Calculated properties

CsKAuSb (P21/m) / rev-vdW-DF2 / effective mass of electrons 0.37 m_e
MgZnBe2Se4 (I-4, No. 82) / r2SCAN+D3(BJ)-ATM / effective mass of electrons 0.38 m_e
Na2AcYTe3S (Pm) / HSE06 / effective mass of electrons 0.48 m_e
TiSe2Cl2 (P-1, No. 2) / HLE17 (remark: doubtful) / effective mass of electrons 3.33 m_e
KNaZr2O6 (Cm, No. 8) / LDA / effective mass of electrons 1.06 m_e
AgAl2AsSe2 (I-4m2, No. 119) / r2SCAN+SOC / effective mass of electrons 0.18 m_e
Cs2Pb2I3Cl2Br (Amm2, No. 38) / r2SCAN+SOC / effective mass of electrons 0.17 m_e
Sc4GeO8 (C2/m, No. 12) / r2SCAN / effective mass of electrons 0.95 m_e
Cs2InScS4 (P-3m1) / r2SCAN / effective mass of electrons 0.84 m_e
MgY2HfO6 (R3, No. 146) / PBEsol / effective mass of electrons 0.54 m_e
AlSiTe (R-3m, No. 166) / rev-vdW-DF2 (remark: doubtful) / effective mass of electrons 0.40 m_e
Na2Li2SSe (P4mm, No. 99) / WC / effective mass of electrons 0.26 m_e
Cu2ZnSiS3Se (Cm, No. 8) / r2SCAN / effective mass of electrons 0.21 m_e
GaAl4N5 (Imm2) / r2SCAN (remark: doubtful) / effective mass of electrons 0.38 m_e
Na2Al2S3Se (C2, No. 5) / r2SCAN / effective mass of electrons 0.29 m_e
BaTeWO6 (P3) / PBEsol (remark: doubtful) / effective mass of electrons 2.75 m_e